{"compound": "hexagonal BNi4Y", "space_group": "P6/mmm", "method": "r2SCAN", "K_0 [GPa]": 174}
{"compound": "Ba3(BO3)As", "space_group": "P63/mmc", "method": "r2SCAN", "K_0 [GPa]": 49}
{"compound": "hexagonal AlNiZr", "space_group": "P-62m", "method": "r2SCAN", "K_0 [GPa]": 148}
{"compound": "orthorhombic germanium(IV) oxide", "space_group": "Fdd2", "method": "r2SCAN+rVV10", "K_0 [GPa]": 26, "experiment": "GeO2 (rutile, P42/mnm): bulk modulus = 257.6 GPa (ultrasonics)"}